DFT results

Crystal  Case  Theory  Remark  Al 2p3/2 binding energy (referenced to the vacuum level of the adsorbate-free surface, calibrated to one measured line) [eV]
OH-terminated amorphous Al2O3 (7.2 OH nm⁻²)  surface Al atom (bonded to 4 O, and to O of the adsorbate; 1.8 Å below the adsorbate-free surface's top heavy atom) beside reacted CF3COOH (split into C2F3O2 (on Al) and H (on O)), surface coverage 0.90 nm⁻²  r2SCAN ΔSCF on r2SCAN+rVV10 geometries  its lab check passed, but had no case like this; one small patch, and a learned potential made the glass; the surface is metastable, as it has a lower form; its calibration, in a metal, may not carry over; other products may be lower  79.70